Calculated properties

silver–antimony neutral-atom pair in isolation, lowest-energy electronic solution found, vs. two non-interacting atoms | scalar-relativistic ωB97M-V (remark: not checked against measurements) | potential energy of interaction with the atoms 1.4 Å apart 47.01 eV | potential energy of interaction with the atoms 1.5 Å apart 29.93 eV | potential energy of interaction with the atoms 1.6 Å apart 18.86 eV | potential energy of interaction with the atoms 1.8 Å apart 6.862 eV | potential energy of interaction with the atoms 2 Å apart 1.646 eV | potential energy of interaction with the atoms 2.2 Å apart -0.579 eV
ferroelectric orthorhombic (Pca2_1) ZrO2(111) sandwiched between short-circuited Ir(111) electrodes, thickness 6 cation planes, fcc-Ir strained in plane to the ferroelectric, atomically sharp interfaces, monodomain, polarization with respect to the cubic fluorite phase | RPBE on r²SCAN+rVV10 geometries (remark: the same calculation in HSE06 missed its lab check) | electron SBH at the interface on the tail side of the polarization vector 1.66 eV | n-type SBH (polarization into the interface) 1.84 eV | hole Schottky barrier height with polarization pointing away from the interface 2.25 eV | p-type SBH (polarization into the interface) 2.07 eV
Pt_1 on Co(0001) | RPBE | shortest interatomic distance to Co at the top of the lowest hopping barrier 2.40 Å | transition-state height above the clean surface's topmost atom, for the lowest-barrier hop 1.95 Å | Bader charge at the transition state of the lowest-barrier hop -0.50 e | unsigned Hirshfeld spin moment of the adatom in the transition state for the easiest hop 0.57 Bohr magnetons
amorphous silicon oxycarbide with 9% C and no H (modelled as Si42C10O64), reaction Si-O + H2 → Si-H + H-O of one molecule with one Si-O bond, at one 1.61 Å bond picked as typical, with the attacked Si bonded to 4 O, and the leaving O to 2 Si at an angle of 129° to the bond | transition-state theory on r²SCAN+rVV10 (remark: not checked against measurements; the glass is a bond-switching model; may be several orders of magnitude too high; the attacked bond doesn't fully break; no tunnelling or back reaction) | log10 rate coefficient (s⁻¹, molecule already at the bond, 25 °C) -26.0 | log10 of the reaction rate per bond in s⁻¹ at 25 °C, in equilibrium with the gas at 1 bar -38.6